First-principles data

* orthorhombic CsMnPO4 (Pna2_1): r²SCAN+rVV10 largest atomic moment 3.97 μB, magnetisation 0.00 T, lead of parallel spins over the best other order -6 meV per magnetic atom
* cubic MgNi3 (Pm-3m): DFT (r2SCAN) largest atomic moment 0.54 μB, magnetisation 0.35 T, size of the spin polarisation at Fermi level 69 %, lead of parallel spins over the best other order 53 meV per magnetic atom
* orthorhombic Li2FeBr4 (Cmmm): DFT (r2SCAN) largest atomic moment 3.57 μB, magnetisation 0.00 T
* hexagonal Rb2MnF6: r²SCAN+U+rVV10 (remark: the magnetic order is undecided) largest atomic moment 2.50 μB, magnetisation 0.25 T, lead of parallel spins over the best other order 0.0 meV per magnetic atom
* GdRh5H3 (P31m): DFT (r2SCAN) largest atomic moment 6.92 μB, magnetisation 0.74 T, size of the spin polarisation at Fermi level 4 %, lead of parallel spins over the best other order 1 meV per magnetic atom
* monoclinic Ba3Co3O8 (C2/c): r²SCAN+U largest atomic moment 2.90 μB, magnetisation 0.39 T, lead of parallel spins over the best other order -181 meV per magnetic atom
* orthorhombic KMnO2 (Pmc2_1): r²SCAN+U+rVV10 largest atomic moment 3.32 μB, magnetisation 0.00 T, lead of parallel spins over the best other order -48.8 meV per magnetic atom
* tetragonal SrFe2Ge2 (I4/mmm): DFT (PBE) largest atomic moment 1.74 μB, magnetisation 0.00 T, size of the spin polarisation at Fermi level 0.0 %, lead of parallel spins over the best other order -36 meV per magnetic atom
* tetragonal Cs2CoMnO4 (I-4): r²SCAN+rVV10 largest atomic moment 3.14 μB, magnetisation 0.00 T, lead of parallel spins over the best other order -312 meV per magnetic atom
* monoclinic LiBe2MoO4 (P2/c): r²SCAN+U largest atomic moment 1.33 μB, magnetisation 0.00 T, lead of parallel spins over the best other order -454 meV per magnetic atom
* cubic Ba2PuTaO6 (Fm-3m): DFT (r2SCAN) (remark: the magnetic order is undecided) largest atomic moment 4.26 μB, magnetisation 0.37 T, lead of parallel spins over the best other order 0.0 meV per magnetic atom
* orthorhombic Ag2FeGeSe4 (Pmn2_1): DFT (r2SCAN) largest atomic moment 3.30 μB, magnetisation 0.00 T, lead of parallel spins over the best other order -10 meV per magnetic atom
* Na2CrF4 (P4/mmm): r²SCAN+U largest atomic moment 2.77 μB, magnetisation 0.00 T, lead of parallel spins over the best other order -271 meV per magnetic atom
* Li3Ti4O9 (C2/m): DFT (r2SCAN) largest atomic moment 0.13 μB, size of the spin polarisation at Fermi level 38 %
* orthorhombic K2OsSbO6 (Imma): DFT (r2SCAN) largest atomic moment 1.28 μB, magnetisation 0.00 T, lead of parallel spins over the best other order -77 meV per magnetic atom
* Li2Fe3SbO8 (P63mc): r²SCAN+U largest atomic moment 3.95 μB, magnetisation 0.00 T, lead of parallel spins over the best other order -22 meV per magnetic atom
* MgFeCl4 (Fdd2): r²SCAN+U largest atomic moment 3.63 μB, magnetisation 0.00 T, lead of parallel spins over the best other order -12 meV per magnetic atom
* LiNiO2 (P-1): r²SCAN+U+rVV10 (remark: the magnetic order is undecided) largest atomic moment 1.18 μB, magnetisation 0.36 T, lead of parallel spins over the best other order 1 meV per magnetic atom
* orthorhombic Y3FeCrN5 (Imm2): DFT (r2SCAN) largest atomic moment 2.28 μB, magnetisation 0.00 T, size of the spin polarisation at Fermi level 0.0 %
* B1 TiO: r²SCAN+rVV10 largest atomic moment 0.77 μB, magnetisation 0.00 T, size of the spin polarisation at Fermi level 0.0 %, lead of parallel spins over the best other order -31.4 meV per magnetic atom
* cubic Cs2TcBr6 (Fm-3m): r²SCAN+rVV10 largest atomic moment 2.21 μB, magnetisation 0.00 T, lead of parallel spins over the best other order -8 meV per magnetic atom
* KPdF3 (I4/mcm): hybrid DFT (HSE06) largest atomic moment 1.39 μB, magnetisation 0.00 T
* BaLaFe7Co (P-3m1): DFT (r2SCAN) (remark: the magnetic order is undecided) largest atomic moment 2.85 μB, magnetisation 1.19 T, size of the spin polarisation at Fermi level 49 %, lead of parallel spins over the best other order 1 meV per magnetic atom
* tetragonal EuVHO2 (P4/mmm): DFT (r2SCAN) largest atomic moment 6.65 μB, magnetisation 0.00 T, size of the spin polarisation at Fermi level 0.0 %, lead of parallel spins over the best other order -85 meV per magnetic atom